First-principles data

In experiments on unstrained CaSiO3 (wollastonite, P-1), the refractive index is 1.63 (at 589 nm, single value). cubic monocalcium silicate perovskite (under biaxial strain of +4.5% in the (110) plane) was studied in DFT-r2SCAN, where its lowest optical phonon at the zone centre (negative if imaginary) equals 129.5 cm⁻¹, its mean electronic relative permittivity equals 3.609 and its long-wavelength refractive index (mean over directions) equals 1.900.
Sc2TaZn6 (P6/mmm) was studied in rVV10 (remark: doubtful: it includes the strain energy of another functional's geometry), where its formation energy equals -0.2 eV per atom.
Within PET-OMAD-S (machine-learned potential), GaAl2B2Sb5 (Imm2) is found to have a formation energy of 0.2 eV per atom.
Ge2SSe3 (P-1) was studied in r²SCAN+rVV10, where its density of states within about 0.4 eV of the Fermi level equals 0.291 states/eV per atom.
yttrium gold oxide (Y₂AuO₂) (I4/mmm) was studied in MS0, where its volume equals 18 Å³ per atom.
In the lab, InP (F-43m) shows a thermal conductivity of 70 W/(m K) (cubic). Within PET-OMat-S (machine-learned potential), indium monophosphide is found to have a mean lattice thermal conductivity at 300 K of 64.35 W/(m K) and a mean lattice thermal conductivity at 300 K with a single isotope of each element of 64.96 W/(m K).
Within PET-OMat-S (machine-learned potential), hafnium copper silicide (HfCuSi₂) (P4/nmm) ((001) plane strained biaxially by +2.4%, remaining dimensions unchanged) (remark: without LO-TO splitting) is found to have a highest zone-center phonon frequency of 319 cm⁻¹.
Within DFT-r2SCAN, K₃SeO₄H (P4̄3m) is found to have a formation energy of -1.3 eV per atom.
Ga3AlSeTe5 (Cm) was studied in PET-OMat-S (machine-learned potential), where its volume equals 32 Å³ per atom.
Within SevenNet-0 (machine-learned potential), the Ni-Pb compound Ni₅Pb (R32) is found to have a lowest optical phonon at the zone centre (negative if imaginary) of 40.48 cm⁻¹.
copper(II) metasilicate (Pmma) (under uniaxial strain of +3% in the [010] direction, other dimensions fixed) was studied in rev-vdW-DF2+U (remark: not the ground state), where its net magnetic moment equals 0.2 μB per atom.
Within DFT-r2SCAN, In2Ge2Te7 (Fd-3m) is found to have a density of states within about 0.4 eV of the Fermi level of 0.788 states/eV per atom.